{"compound": "Cl-loss channel forming ReO₃⁻ in DEA to gaseous ReO₃Cl", "method": "B2GP-PLYP-D3(BJ)//ωB97X-D3(BJ)", "remark": "not checked against measurements", "thermochemical threshold energy at 0 K [eV]": 0.98}
{"compound": "Tc–Cd pair (neutral atoms, isolated)", "system": "lowest-energy state found, with respect to the isolated atoms", "method": "scalar-relativistic CCSD(T)", "remark": "not checked against measurements", "interaction energy (0.4 Å apart) [eV]": 5645.6, "interaction energy (0.45 Å apart) [eV]": 4025.8, "interaction energy (0.5 Å apart) [eV]": 2975.0, "interaction energy (0.6 Å apart) [eV]": 1706.6, "interaction energy (0.7 Å apart) [eV]": 994.0, "interaction energy (0.8 Å apart) [eV]": 579.2}
{"compound": "CH₂NCH* → CH₂NC* + H* on the N-terminated ε-TaN(10-11) surface", "method": "RPBE//rev-vdW-DF2", "remark": "not checked against measurements", "reaction energy (each species adsorbed separately) [eV]": 0.16}
{"compound": "aqueous cleavage of the Si-O bond of SiF3-OAs(OH)2 (a cluster model of arsenic-doped oxide) by F⁻", "system": "microsolvated by 3 extra waters, 1 mol/L etchant, associative route", "method": "PBE0-D3(BJ)/SMD//B3LYP-D4", "remark": "this method missed its lab check", "Gibbs energy barrier at 25 °C (largest rise from the reactants or any minimum reached first) [kJ/mol]": 36.2, "log10 of the Eyring rate per bond in s⁻¹ (25 °C, 1 mol/L of etchant)": 6.5}
{"compound": "an isolated pair of neutral K and Fe atoms", "system": "lowest electronic state found, positive if the Fe end is positive", "method": "scalar-relativistic r²SCAN", "dipole moment (1.8 Å apart) [D]": -5.29, "dipole moment (2 Å apart) [D]": -5.63, "dipole moment (2.2 Å apart) [D]": -5.87, "dipole moment (2.4 Å apart) [D]": -6.09}
{"compound": "AlN", "system": "Br_{N}", "method": "DFT (r2SCAN)", "remark": "this charge state isn't settled", "Bader charge of the Br atom (defect charge +2) [e]": -0.96, "Bader charge of the Br atom (defect charge 0) [e]": -0.97, "Bader charge of the Br atom (defect charge -1) [e]": -0.96}
{"compound": "alpha-Al₂O₃", "space_group": "R-3c, No. 167", "system": "Coᵢ, M_tot = 0 μ_B at q = -1, M_tot = 1 μ_B at q = -2", "method": "DD-r²SCAN", "transition level above valence band (-1/-2) [eV]": 8.66, "transition level below conduction band (-1/-2) [eV]": 1.49}
{"compound": "polar orthorhombic (Pca21) HfO2 with Nd on 6.25% of the cation sites and compensating vacancies on 1.56% of the O sites", "system": "(111) film at +2% biaxial strain, one quasi-random Hf30Nd2O63 cell", "method": "HSE06 on r²SCAN+rVV10 geometries", "remark": "not checked against measurements; 4f levels left out", "computed band gap (counting any defect levels) [eV]": 5.02}